First-principles data

crystal & symmetry & system & theory & remark & result \\
\hline
B4P3As & P3m1 & +2.4% shear strain between [11-20] and [1-100] & DFT (PBEsol) & - & energy relative to the unstrained cell 3.544 meV/atom; shear stress 3.927 GPa \\
Cu2CdSiSe2Te2 & Fmm2 & -2.25% biaxial strain in the (100) plane, other dimensions held & r2SCAN meta-GGA & - & energy relative to the unstrained cell 11.61 meV/atom; mean in-plane stress, positive in tension -3.361 GPa \\
AgCuGeTe4Zn & I-4, #82 & -2% (001) biaxial strain & SevenNet-0 (machine-learned potential) & - & energy relative to the unstrained cell 2.483 meV/atom; mean in-plane stress, positive in tension -0.657 GPa \\
VRh & P4/mmm & -1% uniaxial strain along [100] & PET-OMat-S (machine-learned potential) & - & energy relative to the unstrained cell 1.341 meV/atom; uniaxial stress, positive in tension -3.106 GPa \\
MnGe & P213 & -3% uniaxial strain along [001] & MACE-MPA-0 (machine-learned potential) & - & energy relative to the unstrained cell 7.879 meV/atom; uniaxial stress, positive in tension -6.299 GPa \\
3R-CuO2Y & - & +3% (0001) biaxial strain & r2SCAN meta-GGA & - & energy relative to the unstrained cell 15.85 meV/atom; mean in-plane stress, positive in tension 5.516 GPa \\
Pt-Cu-Al compound Pt4Cu3Al & I4/mmm, #139 & -1% (001) biaxial strain & MACE-MPA-0 (machine-learned potential) & - & energy relative to the unstrained cell 1.288 meV/atom; mean in-plane stress, positive in tension -1.520 GPa \\
gamma′-AlPt3 & - & +2% (111) biaxial strain & r2SCAN meta-GGA & doubtful & energy relative to the unstrained cell 14.78 meV/atom \\
In-Pd-Sn-Pb compound In4Pd6SnPb & C2/m, #12 & +1% (100) biaxial strain & PET-OMat-S (machine-learned potential) & - & energy relative to the unstrained cell 1.260 meV/atom; mean in-plane stress, positive in tension 1.073 GPa \\
ordered Cd0.25Hg0.75S0.5Te0.5 & R3m, #160 & +1% [1-100] uniaxial strain & Stillinger-Weber (force field) & - & energy relative to the unstrained cell 0.445 meV/atom; uniaxial stress, positive in tension 0.495 GPa \\
zirconium triselenide & P2_1/m, #11 & +1.6% [001] uniaxial strain & rev-vdW-DF2 & - & energy relative to the unstrained cell 0.629 meV/atom; uniaxial stress, positive in tension 0.574 GPa \\
Au2BiK4P & Amm2, #38 & -2% [100] uniaxial strain & r2SCAN meta-GGA & - & energy relative to the unstrained cell 0.540 meV/atom; uniaxial stress, positive in tension -0.250 GPa \\
Ti2Cl3Br3 & Amm2 & +3% biaxial strain in the (010) plane, other dimensions held & rev-vdW-DF2 & - & energy relative to the unstrained cell 6.010 meV/atom; mean in-plane stress, positive in tension 1.489 GPa \\
copper niobium oxide (CuNbO3) & C2/m, #12 & uniaxial ε_[001] = +1.5%, ε⊥ = 0 & PET-MAD-S 1.6 (machine-learned potential) & - & energy relative to the unstrained cell 1.695 meV/atom; uniaxial stress, positive in tension 2.716 GPa \\
marcasite iron disulfide & Pnnm, #58 & -1.2% [010] uniaxial strain & PET-OMAD-S+D3(BJ) (machine-learned potential) & - & energy relative to the unstrained cell 2.355 meV/atom; uniaxial stress, positive in tension -5.072 GPa \\
Zr-Ti-Ga-Bi compound Zr3Ti3GaBi2 & P-62m, #189 & +2.4% (0001) biaxial strain & MACE-MPA-0 (machine-learned potential) & - & energy relative to the unstrained cell 13.98 meV/atom; mean in-plane stress, positive in tension 4.255 GPa \\
Sr4CrFeO6 & C2/m & -0.8% uniaxial strain along [001] & vdW-DF2 & doubtful & energy relative to the unstrained cell 2.013 meV/atom; uniaxial stress, positive in tension -2.390 GPa \\
Al3C2NTi6 & P6_322, #182 & +1.5% (0001) biaxial strain & PET-OMat-S (machine-learned potential) & - & energy relative to the unstrained cell 5.958 meV/atom; mean in-plane stress, positive in tension 4.535 GPa \\
Ag7Cu & R-3m & -2% biaxial strain in the (0001) plane & MEAM (force field) & - & energy relative to the unstrained cell 8.690 meV/atom; mean in-plane stress, positive in tension -4.517 GPa \\
ordered Hf0.5Zr0.25Ti0.25N & C2/m, #12 & -1.5% (100) biaxial strain & PET-MAD-S 1.6 (machine-learned potential) & - & energy relative to the unstrained cell 6.093 meV/atom; mean in-plane stress, positive in tension -5.799 GPa \\
Mn-Co compound MnCo7 & Fm-3m, #225 & +0.5% (110) biaxial strain & MEAM (force field) & - & energy relative to the unstrained cell 0.568 meV/atom; mean in-plane stress, positive in tension 1.632 GPa \\
4H-zinc sulfide & - & +2% [0001] uniaxial strain & SevenNet-l3i5 (machine-learned potential) & - & energy relative to the unstrained cell 2.628 meV/atom; uniaxial stress, positive in tension 2.087 GPa \\
Ti2Sn & P63/mmc & -1.2% biaxial strain in the (10-10) plane & HSE06 hybrid DFT & - & energy relative to the unstrained cell 4.266 meV/atom; mean in-plane stress, positive in tension -3.312 GPa \\
Pt-Al compound Pt2Al3 & P-3m1, #164 & +2.4% [0001] uniaxial strain & MEAM (force field) & - & energy relative to the unstrained cell 6.486 meV/atom; uniaxial stress, positive in tension 5.122 GPa \\